* interstitial O near the interfaces of the HfO2/SiO2/Si(001) structure, 0.1 Å into the amorphous SiO2 from interface 2, the first interface of SiO2 with HfO2, bonded to 1 Hf + 1 O + 1 Si at charge 0, bonded to 1 Hf + 1 Si at charge -2: r²SCAN (remark: one site in one model; shallow levels aren't counted; the defect moves or rebonds away from this site; its depth differs with its charge) equilibrium charge state for any Fermi level position in the Si gap -2 e
* an O dangling bond (backed by one Si) with added OH near the interface of SiO2 on Si(001) (model 2), 3.8 Å into the amorphous SiO2 from interface 2: HSE06 (remark: one site in one model; shallow levels aren't counted; a lower structure may be missing) equilibrium charge state for any Fermi level position in the Si gap 0.00 e